First-principles data

Compound; Theory; Remark; E_segr from a like site at 4.3 Å depth to this site (negative if exothermic) [eV]
Ir_Ni defect 1.4 Å beneath the Al-terminated (100) surface of NiAl; rev-vdW-DF2; this method missed its lab check on pure metals; -0.13